## Tl<sub>2</sub>PbHg<sub>2</sub>Se<sub>4</sub> (thallium lead mercury selenide) (C2/m)
r²SCAN+rVV10 results
average Bader volume of Tl: 31.1 Å3
average Bader volume of Pb: 24.3 Å3
average Bader volume of Hg: 23.7 Å3
average Bader volume of Se: 31.0 Å3

## intermetallic ZrMnAu<sub>4</sub> (P4/mmm)
r²SCAN results
L* (CIELAB colour): 74
CIELAB a*: 0.00
color parameter b*: 0.00
chroma in the CIE L*a*b* colour space: 1

## intermetallic Hf<sub>2</sub>Ti<sub>3</sub>Fe<sub>2</sub> (C2/m)
r²SCAN results
occupation n_5d per Hf atom: 3.2
barycentre of the filled part of the Hf 5d band referenced to the Fermi energy: -1.77 eV
occupation n_3d per Ti atom: 2.9
barycentre of the filled part of the Ti 3d band referenced to the Fermi energy: -1.59 eV
occupation n_3d per Fe atom: 6.9
barycentre of the filled part of the Fe 3d band referenced to the Fermi energy: -1.93 eV

## CuRuO<sub>4</sub> (copper ruthenium oxide) (Pnc2)
r²SCAN+U results
EFG tensor eigenvalue V<sub>zz</sub> for Cu: 13.6 ×10²¹ V/m²
EFG asymmetry parameter η at the Cu site: 0.18
unsigned quadrupole coupling constant (QCC) of Cu: 72.3 MHz
frequency of the uppermost Cu NQR line: 36.3 MHz
EFG tensor eigenvalue V<sub>zz</sub> for Ru: -13.3 ×10²¹ V/m²
EFG asymmetry parameter η at the Ru site: 0.17